First-principles data

With harmonic transition-state theory on r2SCAN+rVV10//rev-vdW-DF2, we obtain for the reaction RuCp2* + O* → Ru(cyclo[CCHCHCHCH])(Cp)* + OH* on Ru(0001) (remark: the same calculation in rev-vdW-DF2 missed its lab check on barriers) a log10 of the forward rate constant in s⁻¹ at 200 °C, per site at unit coverages of 3.4, a log10 of the forward rate constant in s⁻¹ at 300 °C, per site at unit coverages of 5.0, a log10 of the forward rate constant in s⁻¹ at 400 °C, per site at unit coverages of 6.1 and a log10 of the backward rate constant in site⁻¹ s⁻¹ at 300 °C and unit coverages of -10.5.
Calculations on the reaction SiI2N(CH3)2* → N(CH3)2* + SiI2* on Si-terminated tetragonal MoSi2(112) with harmonic transition-state theory on r2SCAN+rVV10//rev-vdW-DF2 (remark: the same calculation in rev-vdW-DF2 missed its lab check on barriers) yield a log10 of the rate constant of the forward reaction in s⁻¹ at 200 °C of 10.2, a log10 of the rate constant of the forward reaction in s⁻¹ at 300 °C of 10.7 and a log10 of the rate constant of the forward reaction in s⁻¹ at 400 °C of 11.1.
With harmonic transition-state theory on r2SCAN+rVV10//rev-vdW-DF2, we obtain for the reaction CoCp(CO)* → Co(CO)* + (Cp)* on Co(0001) (remark: the same calculation in rev-vdW-DF2 missed its lab check on barriers; the saddle has no imaginary mode on a rigid slab; its magnetic state may differ from rev-vdW-DF2's; the barrier may be far too high, as the path may not begin at the reactant's lowest pose) a log10 of the rate constant of the forward reaction in s⁻¹ at 200 °C of 6.4, a log10 of the rate constant of the forward reaction in s⁻¹ at 300 °C of 7.6, a log10 of the rate constant of the forward reaction in s⁻¹ at 400 °C of 8.5 and a log10 of the backward rate constant in site⁻¹ s⁻¹ at 300 °C and unit coverages of 10.0.
With harmonic transition-state theory on RPBE//rev-vdW-DF2, we obtain for the reaction cyclo[CCCH2CH2CCCH2CH]* → cyclo[CCCH2CHCCCHCH2]* + H* on Rh(211) a log10 of the rate constant of the forward reaction in s⁻¹ at 200 °C of 5.5, a log10 of the rate constant of the forward reaction in s⁻¹ at 300 °C of 6.8, a log10 of the rate constant of the forward reaction in s⁻¹ at 400 °C of 7.8 and a log10 of the backward rate constant in site⁻¹ s⁻¹ at 300 °C and unit coverages of 6.2.
Calculations on ScBr2* → ScBr* + Br* on Al/Sc-terminated Al3Sc(111) with harmonic transition-state theory on rev-vdW-DF2 (remark: this method missed its lab check on barriers) yield a log10 of the rate constant of the forward reaction in s⁻¹ at 200 °C of 2.7, a log10 of the rate constant of the forward reaction in s⁻¹ at 300 °C of 4.4, a log10 of the rate constant of the forward reaction in s⁻¹ at 400 °C of 5.6 and a log10 of the backward rate constant in site⁻¹ s⁻¹ at 300 °C and unit coverages of 11.6.
Calculations on dissociation of adsorbed Al(C2H5) into Al* and C2H5* on Al/Co-terminated CoAl(110) with harmonic transition-state theory on optB88-vdW//rev-vdW-DF2 (remark: the same calculation in rev-vdW-DF2 missed its lab check on barriers) yield a log10 of the rate constant of the forward reaction in s⁻¹ at 200 °C of -1.9, a log10 of the rate constant of the forward reaction in s⁻¹ at 300 °C of 0.5, a log10 of the rate constant of the forward reaction in s⁻¹ at 400 °C of 2.2 and a log10 of the backward rate constant in site⁻¹ s⁻¹ at 300 °C and unit coverages of 7.1.
Calculations on H atom transfer from adsorbed CH3CCH3 to the Si-terminated (112) surface of tetragonal WSi2, leaving CH3CCH2* with harmonic transition-state theory on RPBE//rev-vdW-DF2 yield a log10 of the rate constant of the forward reaction in s⁻¹ at 200 °C of 7.5, a log10 of the rate constant of the forward reaction in s⁻¹ at 300 °C of 8.6, a log10 of the rate constant of the forward reaction in s⁻¹ at 400 °C of 9.4 and a log10 of the backward rate constant in site⁻¹ s⁻¹ at 300 °C and unit coverages of 2.0.
With harmonic transition-state theory on rev-vdW-DF2, we obtain for SiICH3* → SiCH3* + I* on the Si-terminated C54-TiSi2(111) surface (remark: this method missed its lab check on barriers) a log10 of the rate constant of the forward reaction in s⁻¹ at 200 °C of 9.5, a log10 of the rate constant of the forward reaction in s⁻¹ at 300 °C of 10.1, a log10 of the rate constant of the forward reaction in s⁻¹ at 400 °C of 10.5 and a log10 of the backward rate constant in site⁻¹ s⁻¹ at 300 °C and unit coverages of 8.3.
With harmonic transition-state theory on rev-vdW-DF2, we obtain for the reaction CCC* → C2* + C* on Si-terminated TaSi2(10-12) (remark: this method missed its lab check on barriers; the surface itself rearranges) a log10 of the rate constant of the forward reaction in s⁻¹ at 200 °C of -6.8, a log10 of the rate constant of the forward reaction in s⁻¹ at 300 °C of -3.4, a log10 of the rate constant of the forward reaction in s⁻¹ at 400 °C of -0.9 and a log10 of the backward rate constant in site⁻¹ s⁻¹ at 300 °C and unit coverages of 3.9.
With harmonic transition-state theory on optB88-vdW//rev-vdW-DF2, we obtain for the elementary step Mo(CH2CHCHCH2)2* + O* → Mo(CH2CHCHCH2)* + CH2CHCH(CH2)O* on Mo(110) (remark: the same calculation in rev-vdW-DF2 missed its lab check on barriers; a lower path, on which other bonds change too, may exist; the barrier may be too low, as DFT didn't follow the whole path; the barrier may be far too high, as the path may not begin at the reactant's lowest pose) a log10 of the forward rate constant in s⁻¹ at 200 °C, per site at unit coverages of -17.5, a log10 of the forward rate constant in s⁻¹ at 300 °C, per site at unit coverages of -12.0, a log10 of the forward rate constant in s⁻¹ at 400 °C, per site at unit coverages of -8.2 and a log10 of the backward rate constant in site⁻¹ s⁻¹ at 300 °C and unit coverages of 4.8.
With harmonic transition-state theory on r2SCAN+rVV10//rev-vdW-DF2, we obtain for the reaction CH3C* → CH3* + C* on Ru/Si-terminated CsCl-type RuSi(110) (remark: the same calculation in rev-vdW-DF2 missed its lab check on barriers) a log10 of the rate constant of the forward reaction in s⁻¹ at 200 °C of -5.8, a log10 of the rate constant of the forward reaction in s⁻¹ at 300 °C of -2.5, a log10 of the rate constant of the forward reaction in s⁻¹ at 400 °C of -0.2 and a log10 of the backward rate constant in site⁻¹ s⁻¹ at 300 °C and unit coverages of 3.6.
Calculations on TiBr4* + AlCl3* -> AlBrCl3* + TiBr3* on γ-TiAl(110) with Al termination with harmonic transition-state theory on r2SCAN+rVV10//rev-vdW-DF2 (remark: the same calculation in rev-vdW-DF2 missed its lab check on barriers; close to its periodic image, so may depend on the cell's size; the slab's lower magnetic state isn't used; further bonds break past the saddle) yield a log10 of the forward rate constant in s⁻¹ at 200 °C, per site at unit coverages of 2.3, a log10 of the forward rate constant in s⁻¹ at 300 °C, per site at unit coverages of 4.0 and a log10 of the forward rate constant in s⁻¹ at 400 °C, per site at unit coverages of 5.2.
Calculations on SiHN(CH3)2* → SiN(CH3)2* + H* on Ni/Si-terminated NiSi(111) with harmonic transition-state theory on RPBE//rev-vdW-DF2 yield a log10 of the rate constant of the forward reaction in s⁻¹ at 200 °C of 7.3, a log10 of the rate constant of the forward reaction in s⁻¹ at 300 °C of 8.4, a log10 of the rate constant of the forward reaction in s⁻¹ at 400 °C of 9.2 and a log10 of the backward rate constant in site⁻¹ s⁻¹ at 300 °C and unit coverages of 4.3.
With harmonic transition-state theory on rev-vdW-DF2, we obtain for H elimination from cyclo[CH(SiH)CHCHCHCH]* to give cyclo[CH(Si)CHCHCHCH]* + H* on the Si-terminated (011) face of RhSi in the MnP structure (b < a < c) (remark: this method missed its lab check on barriers) a log10 of the rate constant of the forward reaction in s⁻¹ at 200 °C of 9.2, a log10 of the rate constant of the forward reaction in s⁻¹ at 300 °C of 9.9, a log10 of the rate constant of the forward reaction in s⁻¹ at 400 °C of 10.4 and a log10 of the backward rate constant in site⁻¹ s⁻¹ at 300 °C and unit coverages of 12.3.
Calculations on the reaction SiCl* → Cl* + Si* on Si/Ti-terminated Ti5Si3(0001) with harmonic transition-state theory on RPBE//rev-vdW-DF2 (remark: the program warned about an electronic state; its magnetic state may differ from rev-vdW-DF2's; the barrier may be too low, as DFT didn't follow the whole path) yield a log10 of the rate constant of the forward reaction in s⁻¹ at 200 °C of 11.9, a log10 of the rate constant of the forward reaction in s⁻¹ at 300 °C of 12.0 and a log10 of the rate constant of the forward reaction in s⁻¹ at 400 °C of 12.0.
With harmonic transition-state theory on r2SCAN+rVV10//rev-vdW-DF2, we obtain for the surface reaction AlH2(acac)(ads) → AlH2(ads) + acac(ads) on Al/Rh-terminated RhAl(110) (acac: acetylacetonate) (remark: the same calculation in rev-vdW-DF2 missed its lab check on barriers; the barrier may be too low, as DFT didn't follow the whole path) a log10 of the rate constant of the forward reaction in s⁻¹ at 200 °C of -27.9, a log10 of the rate constant of the forward reaction in s⁻¹ at 300 °C of -20.7, a log10 of the rate constant of the forward reaction in s⁻¹ at 400 °C of -15.6, a log10 of the backward rate constant in site⁻¹ s⁻¹ at 300 °C and unit coverages of -5.7 and a log10 of the reaction probability per gas-surface collision at 300 °C of -6.4.